Simulation summary

Hg4Cd2S3Se3 (space group No. 156) / Stillinger-Weber (force field) / elastic constant C44: 22.76 GPa / Poisson's ratio (Hill average): 0.312 / longitudinal speed of sound in a polycrystal: 3.620 km/s / transverse speed of sound in a polycrystal: 1.891 km/s / elastic Debye temperature: 211.5 K
Ni3Ti4 (space group No. 191) / MACE-MPA-0 (machine-learned potential) / elastic constant C44: 41.04 GPa / Poisson's ratio (Hill average): 0.333 / longitudinal speed of sound in a polycrystal: 5.942 km/s / transverse speed of sound in a polycrystal: 2.973 km/s / elastic Debye temperature: 413.9 K